DFT results

* cubic Au16Y15Sb (Fm-3m): r2SCAN theoretical density 10.38 g/cc, energy of cohesion 4.62 eV atom⁻¹, DOS at E_F 0.66 per eV per atom
* tetragonal Zn2Sc5Sb (I4/mcm): r2SCAN+rVV10 theoretical density 4.73 g/cc, decomposition energy ΔE_d (compound minus competing phases) 15 meV atom⁻¹, energy of cohesion 3.94 eV atom⁻¹, DOS at E_F 0.70 per eV per atom
* Na4Hf2Si3O12 (R-3c): evGW0 calculated electronic band gap 7.7 eV
* CdZn4O5 (I-4m2): r2SCAN energy separation to the next conduction band at the CBM 2.39 eV, smallest energy separation to the next band among states near the valence band maximum 0.00 eV, smallest principal effective mass of holes 1.91 mₑ, highest hole effective mass in any crystal direction 2.02 mₑ, magnitude of the exchange splitting of the valence band edge 0.00 eV, energy separation between the highest and second-highest valence bands at the VBM k-point 0.00 eV